Crystal, Space group, System, Method, Remark, Result
PdNi, P-6m2, ε_biax = +2.25% in the (10-10) plane, DFT-PBEsol, -, net magnetic moment 0.5 μB per atom
AuAgSn8, C222, +1.5% biaxial strain in the (001) plane, DFT-PBEsol, doubtful, density of states within about 0.2 eV of the Fermi level 0.483 states/eV per atom; energy relative to the unstrained cell 2.619 meV/atom